Within r2SCAN meta-GGA, S bound to the Si vacancy in TiSi2 (titanium disilicide) (Cmcm) (lowest-energy Si site) (remark: not checked against measurements; includes the vacancy's move to another kind of site) is found to have a log₁₀(N_vac/N_host) for a trapped S fraction of 0.5 at T = 100 °C of -64.2, a log₁₀(N_vac/N_host) for a trapped S fraction of 0.5 at T = 400 °C of -35.8 and a log₁₀(N_vac/N_host) for a trapped S fraction of 0.5 at T = 800 °C of -22.6.
S bound to the Si vacancy in TaSi2 (tantalum disilicide) (P6222) was studied in r2SCAN meta-GGA (remark: not checked against measurements), where its log₁₀(N_vac/N_host) for a trapped S fraction of 0.5 at T = 100 °C equals -83.6, its log₁₀(N_vac/N_host) for a trapped S fraction of 0.5 at T = 400 °C equals -46.3 and its log₁₀(N_vac/N_host) for a trapped S fraction of 0.5 at T = 800 °C equals -29.1.
S bound to the Ru vacancy in RuO2 (ruthenium(IV) oxide) (P42/mnm) was studied in r²SCAN+rVV10 on rescaled r²SCAN geometries (remark: not checked against measurements; run without spin, though r2SCAN would give the crystal moments), where its log₁₀(N_vac/N_host) for a trapped S fraction of 0.5 at T = 100 °C equals -65.5, its log₁₀(N_vac/N_host) for a trapped S fraction of 0.5 at T = 400 °C equals -36.6 and its log₁₀(N_vac/N_host) for a trapped S fraction of 0.5 at T = 800 °C equals -23.3.
S bound to the Ta vacancy in TaN (tantalum nitride) (P-6m2) was studied in RPBE on rescaled r²SCAN geometries (remark: not checked against measurements; the small cell strains the interstitial, raising its energy), where its log₁₀(N_vac/N_host) for a trapped S fraction of 0.5 at T = 100 °C equals -50.2, its log₁₀(N_vac/N_host) for a trapped S fraction of 0.5 at T = 400 °C equals -28.3 and its log₁₀(N_vac/N_host) for a trapped S fraction of 0.5 at T = 800 °C equals -18.1.
Within r2SCAN meta-GGA, S bound to the Ir vacancy in IrO2 (iridium oxide) (P42/mnm) (remark: not checked against measurements) is found to have a log₁₀(N_vac/N_host) for a trapped S fraction of 0.5 at T = 100 °C of -71.9, a log₁₀(N_vac/N_host) for a trapped S fraction of 0.5 at T = 400 °C of -40.2 and a log₁₀(N_vac/N_host) for a trapped S fraction of 0.5 at T = 800 °C of -25.5.
Within RPBE on rescaled r²SCAN geometries, S bound to a monovacancy in Ti (titanium) (P63/mmc) (remark: not checked against measurements) is found to have a log₁₀(N_vac/N_host) for a trapped S fraction of 0.5 at T = 100 °C of -17.8, a log₁₀(N_vac/N_host) for a trapped S fraction of 0.5 at T = 400 °C of -10.3 and a log₁₀(N_vac/N_host) for a trapped S fraction of 0.5 at T = 800 °C of -6.9.